First-principles data

1. V₂WSi₆ (space group C222, no. 21), neutral vanadium-on-silicon antisite (10-fold site), 36-site supercell, all Δμ = 0 relative to the elemental phases: PBEsol defect formation energy 1.40 eV
2. Ga₆P₅As (space group P31m, no. 157), (101̄0) surface plane, 11.6-Å-thick slab: r2SCAN theoretical smallest direct gap 1.993 eV
3. LuH₂O₂Cl (space group P2₁/m, no. 11), (010) surface plane, 3.5-Å-thick slab: SCAN+rVV10 ionisation energy 6.95 eV
4. Li3SbO4 (space group P2/c), (010) surface, 12.2 Å film: LDA surface energy per unit area 2.31 J/m^2
5. HgGa₂S₂Se₂ (space group C2, no. 5), gold substitutional on mercury, 1 out of 5: PBEsol (remark: doubtful: the moment doesn't fit the electron count, so bands are partly filled on this k-mesh) cell spin magnetic moment 0.554 μB, largest local magnetic moment (spin contribution) 0.118 μB
6. W₃Si₄ (space group I4/mmm, no. 139), (100) surface plane, 6.3-Å-thick slab: BLYP work function φ 3.96 eV
7. Cd₄SiGe₃P₄As₄ (space group P1, no. 1): HSE06 mean nearest-neighbour (NN) distance of germanium for a coordination number of 4 2.386 Å
8. NpPd₂Ge₂ (space group I4/mmm, no. 139), (100) surface plane, 8.2-Å-thick slab: PBEsol theoretical band-gap energy 0.00 eV
9. cadmium iodide (space group P3̄m1, no. 164): r2SCAN+D3(BJ) a-axis length 4.256 Å, c lattice constant 34.62 Å
10. LaCu₃Ge₂ (space group P6₃/mmc, no. 194), (101̄0) surface plane, 3.5-Å-thick slab: r2SCAN surface energy per unit area 1.26 J/m^2
11. Sc₃CAs (space group Cmcm, no. 63), (100) surface plane, 3.5-Å-thick slab: PBEsol mean density of states in a window of roughly ±0.2 eV centred on E_F 1.230 states/eV per atom
12. InAl₂As₃ (space group Cc, no. 9), germanium substitutional on indium, 1 out of 8: HSE06 (remark: doubtful: it includes the strain energy of another functional's geometry) substitution energy E_sub 1.67 eV
13. BaSrPdAg (space group F4̄3m, no. 216), (110) surface plane, 13.5-Å-thick slab: r2SCAN mean nearest-neighbour (NN) spacing 3.165 Å, slab thickness d between the centres of the outermost atoms 11.68 Å, shortest interatomic distance 3.010 Å
14. TiV₂MoN₄ (space group P3m1, no. 156), tantalum substitutional on molybdenum, 1 out of 4: r2SCAN substitution energy E_sub -1.53 eV
15. RbInMo2O8 (space group P-3m1), F substituting for O (1-fold site), 1 in 24: DD-PBE0 (remark: doubtful) theoretical maximum bandgap in the neighbourhood of the Fermi energy 4.402 eV
16. NaBeSb (space group P6₃/mmc, no. 194), germanium substitutional on antimony, 1 out of 8: PBEsol (remark: doubtful: the moment doesn't fit the electron count, so bands are partly filled on this k-mesh) cell spin magnetic moment 0.507 μB, largest local magnetic moment (spin contribution) 0.062 μB
17. TaWCr₂ (space group P4/mmm, no. 123): PET-OMat-S (machine-learned potential) Voigt–Reuss–Hill shear modulus 94.78 GPa, Hill-averaged Young's modulus 251.9 GPa, C11 364.9 GPa, C12 217.9 GPa, C13 153.3 GPa, C33 429.2 GPa
18. nickel trialuminide (space group Pnma, no. 62), gallium substitutional on nickel, 1 out of 8: HSE03+SOC mean density of states in a window of roughly ±0.4 eV centred on E_F 0.226 states/eV per atom
19. KCd₂Zn₂As₃ (space group R3̄m, no. 166), (112̄0) surface plane, 8.4-Å-thick slab: r2SCAN electron affinity 3.29 eV
20. FePt2Ni2 (space group R3m), (11-20) surface, 8.0 Å film: r2SCAN total magnetic moment per atom 1.11 μ_B/atom
21. YRhCd₄ (space group F4̄3m, no. 216): r2SCAN Hill-averaged Poisson ratio 0.289, aggregate compressional wave velocity V_P 4.188 km s⁻¹, transverse sound velocity v_t of the polycrystalline aggregate 2.280 km s⁻¹, Θ_D (elastic) 278.0 K
22. Cu2HgBr3I (space group Cm), neutral Br vacancy (site 2 of 2), 35-atom cell: r2SCAN mean radial shift ⟨Δr⟩ of the defect's first neighbours (negative if inward) -0.649 Å, maximum host-atom displacement Δr_max 2.536 Å
23. ScTaCo2Bi2 (space group Pmn21), (100) surface, 6.4 Å film: HISS+SOC ionisation energy 4.24 eV
24. Mn₂FeTaO₆ (space group R3, no. 146): HSE06 theoretical maximum bandgap in the neighbourhood of the Fermi energy 2.459 eV, theoretical HOMO-LUMO gap 2.459 eV, largest local magnetic moment (spin contribution) 4.346 μB
25. Ti₃IrRh₂ (space group P4/mmm, no. 123), (101) surface plane, 8.4-Å-thick slab: HSE06 mean density of states in a window of roughly ±0.2 eV centred on E_F 0.280 states/eV per atom
26. RhPtNiAl3 (space group P4mm), Fe substituting for Al (next to 5 Al, 4 Ni and 4 Pt), 1 in 12: r2SCAN mean density of states in a window of roughly ±0.4 eV centred on E_F 0.430 states/eV per atom, spin polarization near the Fermi level -19.02 %, cell spin magnetic moment 3.796 μB, largest local magnetic moment (spin contribution) 3.223 μB
27. K₂Sc₂As₂O (space group I4/mmm, no. 139), barium substitutional on potassium, 1 out of 10: r2SCAN+D3(BJ) substitution energy E_sub -1.24 eV
28. LiCu₂Ag₂Zn₄ (space group Immm, no. 71): HSE06 mean density of states in a window of roughly ±0.4 eV centred on E_F 0.225 states/eV per atom, ΔE_mix vs. I4/mmm LiAg₄Zn₄ and I4/mmm LiCu₄Zn₄ 20.41 meV atom⁻¹
29. manganese hexafluorotitanate (space group Fm3̄m, no. 225), (001) surface plane, 15.8-Å-thick slab: WC (remark: doubtful: it includes the strain energy of another functional's geometry) surface energy per unit area 0.23 J/m^2
30. boron monoselenide (space group P3̄m1, no. 164), ultrathin sheet, 1L: EV93 (remark: doubtful) electron band mass 0.34 m0
31. NbIr₃ (space group P6₃/mmc, no. 194), (0001) surface plane, 8.9-Å-thick slab: r2SCAN work function φ 5.37 eV
32. Ta2Pt (space group I4/mcm): PBEsol mean density of states in a window of roughly ±0.4 eV centred on E_F 0.751 states/eV per atom